First-principles data

Be4Cu2La2Ca [No. 65] by r2SCAN → formation energy from the elements 0.12 eV per atom
W9PoO30 [No. 2] by r²SCAN+U → formation energy from the elements -2.03 eV per atom
Hf6TeO14 [No. 2] by r2SCAN → formation energy from the elements -3.38 eV per atom
SiC [Iba2] by HSE06 → formation energy from the elements -0.14 eV per atom; vs observed: SiC (β, cubic, F-43m): formation enthalpy -65.3 kJ/mol (298 K)
Ta2Sc3S10 [No. 2] by r²SCAN+D4 → formation energy from the elements -1.56 eV per atom
NiMg2N2 [No. 166] by r²SCAN+rVV10 → formation energy from the elements -0.56 eV per atom
ReTa2C2 [No. 139] by PBEsol → formation energy from the elements -0.46 eV per atom
AlGeSbO6 [No. 102] by r²SCAN+rVV10 → formation energy from the elements -2.24 eV per atom